DFT results

formula & space group & theory & remark & top optical phonon [cm-1] \\
\hline
Ta-Pt compound TaPt2 & No. 62 & SevenNet-0 (machine-learned potential) & without LO-TO splitting & 149 \\
Ti6CN2O3 & No. 12 & MACE-MPA-0 (machine-learned potential) & without LO-TO splitting & 588 \\
Hf2MoPd & Fm-3m & PET-MAD-S 1.6 (machine-learned potential) & without LO-TO splitting & 181 \\
Ta2Mo2CN & No. 164 & MACE-MPA-0 (machine-learned potential) & without LO-TO splitting & 615 \\
B2CS & I-42d & MACE-MPA-0+D3(BJ) (machine-learned potential) & without LO-TO splitting & 727 \\
lanthanum palladium telluride LaPd6Te2 & No. 107 & DFT (PBEsol) & without LO-TO splitting & 215 \\
TaS2H & No. 160 & DFT-LDA & without LO-TO splitting & 1542 \\
Mo-Pt-Cu compound MoPt2Cu & No. 123 & PET-OMat-S (machine-learned potential) & without LO-TO splitting & 218 \\
Hf-Pd-Zn compound HfPd4Zn5 & No. 123 & DFT (PBEsol) & without LO-TO splitting & 202 \\
Pd-Al-Sn compound Pd6AlSn2 & No. 189 & SevenNet-0 (machine-learned potential) & doubtful: it relaxed to a cell whose proportions differ from the given one's by over 8%; without LO-TO splitting & 293 \\
MgPb6S7 & C2/m & DFT (PBEsol) & without LO-TO splitting & 246 \\
Ti-Ta-Ru compound Ti4TaRu & No. 12 & MACE-MPA-0 (machine-learned potential) & without LO-TO splitting & 229 \\
PdAgF4 & C2/m & DFT (PBEsol) & without LO-TO splitting & 514 \\
WRu12 & Im-3 & DFT (PBEsol) & without LO-TO splitting & 251 \\
Ba-Ag compound Ba5Ag & No. 123 & MACE-MPA-0 (machine-learned potential) & without LO-TO splitting & 73 \\
lanthanum oxide LaO3 & No. 63 & SevenNet-0 (machine-learned potential) & without LO-TO splitting & 1060 \\